First-principles data

[PET-OMAD-S (machine-learned potential)] cubic SnMg6O8 (Fm-3m, no. 225): speed of sound (longitudinal, polycrystalline) = 7.767 km/s, aggregate shear-wave velocity VS = 4.677 km/s, elastic-constant Debye temperature TD = 704.5 K